KLiSe in P4/nmm by PET-OMat-S (machine-learned potential) => C$_{44}$ 13.66 GPa, ν (Hill average) 0.236, longitudinal wave speed c$_{L}$ in a polycrystal 3.964 km/s, transverse wave speed c$_{T}$ in a polycrystalline solid 2.331 km/s, Debye temperature Θ$_{D}$ from the average sound velocity 263.3 K
rhombohedral BaGeTe2 in R-3m, No. 166 by PET-MAD-S 1.6 (machine-learned potential) => C$_{44}$ 35.61 GPa, ν (Hill average) 0.272, longitudinal wave speed c$_{L}$ in a polycrystal 3.597 km/s, transverse wave speed c$_{T}$ in a polycrystalline solid 2.013 km/s, Debye temperature Θ$_{D}$ from the average sound velocity 204.1 K
Ba$_{2}$SbZnN in #123 by DFT (r2SCAN) => C$_{44}$ 25.00 GPa, ν (Hill average) 0.248, longitudinal wave speed c$_{L}$ in a polycrystal 3.766 km/s, transverse wave speed c$_{T}$ in a polycrystalline solid 2.180 km/s, Debye temperature Θ$_{D}$ from the average sound velocity 235.6 K
Ca$_{6}$SnO$_{8}$ in #225 by DFT-PBEsol => C$_{44}$ 66.33 GPa, ν (Hill average) 0.235, longitudinal wave speed c$_{L}$ in a polycrystal 7.220 km/s, transverse wave speed c$_{T}$ in a polycrystalline solid 4.248 km/s, Debye temperature Θ$_{D}$ from the average sound velocity 578.0 K